Computed values

crystal  space group  case  method  remark  CBM effective mass [m_0]  lab value
NiSnO3  R-3  -  AM05  -  0.24  -
wurtzite cadmium sulphide  P6<sub>3</sub>mc  -  DFT-LDA  -  0.10  electron mass 0.21 m_e (wurtzite, 300 K)
monoclinic zirconium disulfide  P2<sub>1</sub>/c  [001] axis strained by +1.5%, remaining dimensions unchanged  DFT (PBEsol)  -  0.55  -
orthorhombic PbAg<sub>2</sub>ZrTe<sub>4</sub>  Cmm2  same cell size and shape as BaAg<sub>2</sub>ZrTe<sub>4</sub>  DFT (PBE)  -  1.60  -
trigonal In<sub>2</sub>GaAlN<sub>4</sub>  P3m1  -  MS2  -  0.09  -
BN  Fmm2  -2.4% uniaxial strain along [100]  LDA (VWN)  -  0.46  -
HgMg4Te5  I-4  -  r2SCAN meta-GGA  -  0.22  -
orthorhombic PbSnSSe  Amm2  -2% [100] uniaxial strain  GLLB-SC  -  0.22  -
trigonal GaAlBN<sub>3</sub>  P3m1  -  DFT-LDA  -  0.40  -
rutile (titanium dioxide)  -  ε<sub>biax</sub> = +1.5% in the (001) plane  r2SCAN meta-GGA  doubtful  0.87  unstrained TiO2 (anatase, I41/amd): electron mass 1 m_e (approximate)
monoclinic GaAlN<sub>2</sub>  Cm  -  DFT (PBE)  -  0.24  -
monoclinic InGaScAlO<sub>6</sub>  Cm  +2.4% biaxial strain parallel to (001), zero out-of-plane strain  DFT (PBE)  -  0.33  -
monoclinic Sc<sub>3</sub>YGaN<sub>5</sub>  Cm  -  DFT (PBEsol)  -  0.27  -
2H-SiGe  -  ε<sub>biax</sub> = +3% in the (0001) plane  SCAN  doubtful: the gap is so narrow that the bands may be inverted  0.13  -
Ag3SBr  R3  on the lattice of Ag3SI  DFT (PBEsol)  -  0.18  -
monoclinic Mg<sub>3</sub>ZnO<sub>4</sub>  C2/m  ε<sub>biax</sub> = -2.4% in the (001) plane  vdW-DF-C09  -  0.32  -
CsPb2I5  I4/mcm  -  PBEsol+D3  doubtful  0.36  -
monoclinic In<sub>3</sub>Ga<sub>3</sub>Al<sub>2</sub>N<sub>8</sub>  Cm  ε<sub>biax</sub> = +3% in the (100) plane  DFT (PBE)  -  0.10  -
orthorhombic lutetium tantalate  Pnc2  -  DFT (PBEsol)  -  1.30  -
orthorhombic CsPbClI<sub>2</sub>  Pmmm  -  DFT (PBEsol)  -  0.76  -
SnO  -  sheet, +3% uniaxial strain along a shortest lattice vector  DFT (PBEsol)  -  0.98  -
MgLa2TiO6  P21/c  at 6 GPa  DFT (PBE)  -  2.08  -
monoclinic scandium tantalate  P2<sub>1</sub>  -  DFT-LDA  -  1.89  -
orthorhombic AgSbF<sub>2</sub>Br<sub>2</sub>  Pmn2<sub>1</sub>  -  DFT-LDA  -  0.35  -